crystal & case & theory & remark & C$\bar{1}$3 Fermi contact hyperfine constant A$_{iso}$ of the most spin-polarized atom, charge state -2 [MHz] \\
\hline
a Si vacancy near the interface of SiO2 on the polar faces of 4H-SiC & 0.7 Å into the 4H-SiC from interface 1, the Si face, (0001), of 4H-SiC against SiO2, at a site bonded to 3 C + 1 O & DFT-HSE06 & one site in one model; this method missed its lab check & 72.4 \\